{"compound": "Ga6N5Sb", "space_group": "Pm, #6", "system": "neutral Ga vacancy (site 4 of 6), 24-atom simulation cell, with respect to the elemental phases", "method": "AM05", "remark": "doubtful: it includes the strain energy of another functional's geometry", "energy of formation [eV]": 3.8}
{"compound": "Cu2TeBr6", "space_group": "R-3, #148", "system": "neutral Br vacancy, 36-atom simulation cell, with respect to the elemental phases", "method": "rVV10", "energy of formation [eV]": 1.9}
{"compound": "Mn3GaVSe8", "space_group": "R3m", "system": "neutral Se vacancy (next to 1 Ga, 2 Mn and 1 V), 26-atom cell, from the pure elements", "method": "r2SCAN meta-GGA", "remark": "doubtful", "energy of formation [eV]": 1.9}
{"compound": "NiC2N2S2", "space_group": "C2/m, #12", "system": "neutral native C interstitial, 42-atom simulation cell, with respect to the elemental phases", "method": "PET-OMat-S (machine-learned potential)", "remark": "doubtful: it includes the strain energy of another functional's geometry", "energy of formation [eV]": 2.4}
{"compound": "H4MnO2Cl2", "space_group": "C2/m", "system": "neutral Cu interstitial, 36-atom cell, from the pure elements", "method": "GGA-PBEsol", "remark": "not the ground state", "energy of formation [eV]": 2.8}
{"compound": "LaSc2Ga2", "space_group": "I4/mmm, #139", "system": "neutral Ga-on-La antisite defect, 25-atom simulation cell, with respect to the elemental phases", "method": "HSE06 hybrid DFT", "remark": "doubtful: it includes the strain energy of another functional's geometry", "energy of formation [eV]": 3.6}
{"compound": "BaAg2SiSe2Te2", "space_group": "C2, #5", "system": "neutral Ba vacancy, 32-atom simulation cell, with respect to the elemental phases", "method": "GGA-PBEsol", "energy of formation [eV]": 4.8}
{"compound": "Ca2Ni3CuGa4", "space_group": "P-4m2, #115", "system": "neutral Ni vacancy (4-fold site), 30-atom simulation cell, with respect to the elemental phases", "method": "r2SCAN meta-GGA", "energy of formation [eV]": 0.6}